{"formula": "amorphous In-Ga-Zn-O (In:Ga:Zn = 2:1:2)", "case": "In atom (with a share of the trapped electrons; neighbours O at 2.20, 2.24, 2.24, 2.32 and 2.39 Å; nearest metal Zn at 2.87 Å; 1.86 Å from the defect) at an O vacancy (charge 0; the missing O was bonded to 2 In, 1 Ga and 1 Zn; nearest metals Zn at 1.5 Å, In at 1.9 Å, Ga at 2.5 Å, In at 2.6 Å and Zn at 3.1 Å)", "xc": "HSE06 on r2SCAN geometries", "remark": "such values missed their lab check, which had only other elements; a learned potential made the glass", "quadrupole coupling C_Q of ¹¹⁵In [MHz]": 151, "field-gradient asymmetry η": 0.35}
{"formula": "β-Si3N4(0001) with 6.0 NH2 and 6.0 NH per nm²", "case": "band of the antisymmetric C-H stretch of CH3 bonded to Si (6 modes per cell) at the reacting site after the step N-H* + SiMe3Cl → N-SiMe3* + HCl, 1.5 nm² cell", "xc": "rev-vdW-DF2", "remark": "such values missed their lab check in r2SCAN+rVV10; the product may have lower forms", "harmonic wavenumber (intensity-weighted mean) [cm-1]": 3003}
{"formula": "Rh growth on Rh(111) by thermal ALD with alternating pulses of Rh(C2H4)2(acac) and Al(CH3)3", "case": "doses: 10 Pa for 2 s then 100 Pa for 10 s, with 5 s purges, acac: acetylacetonate", "xc": "a mean-field microkinetic model on r2SCAN+rVV10//rev-vdW-DF2 (worse than guessing on published processes)", "remark": "this model missed its lab check; the model has no sink for the precursor's carbon, so any that stays limits growth; saturation is unsure, as dense layers rebuild the surface; the slab's lower magnetic state isn't used; no growth of Rh, with solid C favoured; that may be false, as this functional puts deposition too far uphill; the co-reactant alone keeps depositing its own metal", "net Rh growth per cycle (300 °C) [atoms/nm²]": 0.00}
{"formula": "amorphous Al2O3 with 7.2×10¹⁴ F atoms/cm²", "case": "reaction Al* + 3 F* + 3 CH4(g) → Al vacancy + Al(CH3)3(g) + 3 HF(g) at a top Al atom (originally bonded to 2 O and 2 F), periodic surface cell, 1.11 nm² in area", "xc": "rev-vdW-DF2//r2SCAN+rVV10", "remark": "r2SCAN+rVV10 missed its lab check on which materials etch; one patch of a glass that a learned potential made; the surface is metastable, as it has a lower form", "overall reaction energy per atom removed [eV]": 8.49}
{"formula": "Hf(CH2)(CH3) adsorbed on Hf/N-terminated HfN(100)", "xc": "RPBE//rev-vdW-DF2", "remark": "the same calculation in rev-vdW-DF2 missed its lab check", "formation energy (against Hf(s), CH4(g) and H2(g)) [eV]": 2.00}
{"formula": "gaseous AlCl2(NHtBu)", "case": "name: (tert-butylamido)dichloroaluminium", "xc": "ωB97M-V without VV10//ωB97X-D3(BJ)", "dipole moment [D]": 2.75}
{"formula": "gas-phase reaction Cr(dmp)3 → Cr(dmp)2 + dmp", "case": "dmp: 3-dimethylaminopropyl", "xc": "r2SCAN-D4//PBE0-D3(BJ)", "remark": "not checked against measurements", "bond dissociation enthalpy at 298 K [kJ/mol]": 166.1}
{"formula": "the reaction CH3C(O)NCH* → CH3C(O)NC* + H* on Cu(111)", "xc": "RPBE//rev-vdW-DF2", "remark": "not checked against measurements", "reaction energy (each species adsorbed separately) [eV]": -0.13}